Calculated properties

r2SCAN+rVV10 with HSE06 band edges run on Cr₂AlC(0001) [P6₃/mmc]/SiO₂(101) [P4₁2₁2] (remark: this method failed a lab check: a barrier's change between two metals on one substrate) finished: electron barrier height = 2.78 eV, hole barrier height = 4.77 eV
r2SCAN+rVV10 with HSE06 band edges run on Pb(100) [Fm3̄m]/CuCl(100) [F4̄3m] (remark: this method failed a lab check: a barrier's change between two metals on one substrate) finished: electron barrier height = 1.35 eV, hole barrier height = 1.01 eV
r2SCAN+rVV10 with HSE06 band edges run on Al(100) [Fm3̄m]/Sr₃Ti₂O₇(001) [I4/mmm] (remark: this method failed a lab check: a barrier's change between two metals on one substrate) finished: electron barrier height = 0.0347 eV, hole barrier height = 3.42 eV
r2SCAN+rVV10 with HSE06 band edges run on Fm-3m Pd(100) on Pcca BiGaO3(100), fit 3 (remark: this method failed a lab check: a barrier's change between two metals on one substrate) finished: electron barrier height = 0.944 eV, hole barrier height = 2.00 eV
r2SCAN+rVV10 with HSE06 band edges run on R32 Ni3S2(01-12) on Cmce P(010) (remark: this method failed a lab check: a barrier's change between two metals on one substrate) finished: electron barrier height = 0.422 eV, hole barrier height = -0.0292 eV
r2SCAN+rVV10 with HSE06 band edges run on ScPt(111) [Pm3̄m]/NdOBr(001) [P4/nmm] (remark: this method failed a lab check: a barrier's change between two metals on one substrate; 4f levels left out) finished: electron barrier height = 1.58 eV, hole barrier height = 3.92 eV
r2SCAN+rVV10 with HSE06 band edges run on Re(101̄1) [P6₃/mmc]/Ta₃N₅(110) [Cmcm] (remark: this method failed a lab check: a barrier's change between two metals on one substrate) finished: electron barrier height = 0.188 eV, hole barrier height = 2.05 eV
r2SCAN+rVV10 with HSE06 band edges run on monolayer Sb2Te3 on Mo(110) (remark: the sheet didn't stay whole; this method failed a lab check: a barrier's change between two contacts, against spectra) finished: electron barrier height = -0.343 eV, hole barrier height = 1.08 eV
r2SCAN with HSE06 band edges run on EuSi₂/SiGe(001) interface finished: electron barrier height = 0.805 eV, hole barrier height = 0.230 eV
r2SCAN+rVV10 with HSE06 band edges run on Ru(0001) [P6₃/mmc]/Sc₂O₂S(0001) [P6₃/mmc] (remark: this method failed a lab check: a barrier's change between two metals on one substrate) finished: electron barrier height = 1.19 eV, hole barrier height = 2.06 eV
r2SCAN+rVV10 with HSE06 band edges run on ZrRh₃(100) [Pm3̄m]/GaSb(100) [F4̄3m] (remark: this method failed a lab check: a barrier's change between two metals on one substrate) finished: electron barrier height = 0.521 eV, hole barrier height = 0.0938 eV
r2SCAN+rVV10 with HSE06 band edges run on LaSe(100) [Fm3̄m]/Y₂Ti₂O₇(100) [Fd3̄m] (remark: this method failed a lab check: a barrier's change between two metals on one substrate) finished: electron barrier height = 0.357 eV, hole barrier height = 4.14 eV
r2SCAN with HSE06 band edges run on LaSi₂/Ge(110) interface finished: electron barrier height = 0.658 eV, hole barrier height = -0.00490 eV
r2SCAN+rVV10 with HSE06 band edges run on Bi(011̄2) [R3̄m]/YN(100) [Fm3̄m] (remark: this method failed a lab check: a barrier's change between two metals on one substrate) finished: electron barrier height = 0.300 eV, hole barrier height = 0.765 eV
r2SCAN+rVV10 with HSE06 band edges run on Im-3m Ta(100) on P42/nmc ZrO2(001) (remark: this method failed a lab check: a barrier's change between two metals on one substrate) finished: electron barrier height = 1.27 eV, hole barrier height = 4.42 eV
r2SCAN with HSE06 band edges run on Tm/CdTe(110) interface (remark: this method failed a lab check: a barrier's change between two contacts on one III–V crystal; this method failed a lab check: a barrier's change between two nitrides or other such compounds on Si or Ge; 4f levels left out) finished: electron barrier height = -0.345 eV, hole barrier height = 1.59 eV
r2SCAN with HSE06 band edges run on IrGe on In2AsP(001) (remark: this method failed a lab check: a barrier's change between two contacts on one III–V crystal; this method failed a lab check: a barrier's change between two nitrides or other such compounds on Si or Ge) finished: electron barrier height = 0.211 eV, hole barrier height = 0.540 eV
r2SCAN+rVV10 with HSE06 band edges run on Co(100) [Fm3̄m]/NaTmS₂(101̄4) [R3̄m] (remark: this method failed a lab check: a barrier's change between two metals on one substrate; 4f levels left out) finished: electron barrier height = 0.797 eV, hole barrier height = 2.37 eV
r2SCAN with HSE06 band edges run on Sr/AlSb(001) interface (remark: this method failed a lab check: a barrier's change between two contacts on one III–V crystal; this method failed a lab check: a barrier's change between two nitrides or other such compounds on Si or Ge) finished: electron barrier height = 0.354 eV, hole barrier height = 1.22 eV
r2SCAN+rVV10 with HSE06 band edges run on Co₂MnGe(111) [Fm3̄m]/Na₂Se(111) [Fm3̄m] (remark: this method failed a lab check: a barrier's change between two metals on one substrate) finished: electron barrier height = 0.368 eV, hole barrier height = 2.58 eV
r2SCAN with HSE06 band edges run on Zr/BP(110) interface (remark: this method failed a lab check: a barrier's change between two contacts on one III–V crystal; this method failed a lab check: a barrier's change between two nitrides or other such compounds on Si or Ge) finished: electron barrier height = 1.05 eV, hole barrier height = 0.898 eV
r2SCAN+rVV10 with HSE06 band edges run on NiSb(101̄0) [P6₃/mmc]/HfO₂(001) [P4₂/nmc] (remark: this method failed a lab check: a barrier's change between two metals on one substrate) finished: electron barrier height = 2.46 eV, hole barrier height = 3.85 eV
r2SCAN+rVV10 with HSE06 band edges run on Cu₂SnTe₃(010) [Imm2]/YTaO₄(010) [P2/c] (remark: this method failed a lab check: a barrier's change between two metals on one substrate) finished: electron barrier height = 1.66 eV, hole barrier height = 3.97 eV
r2SCAN+rVV10 with HSE06 band edges run on CuMnAs(001) [P4/nmm]/Si₃Ge(110) [P4̄m2] [diamond structure (100)] (remark: this method failed a lab check: a barrier's change between two metals on one substrate) finished: electron barrier height = 0.620 eV, hole barrier height = 0.205 eV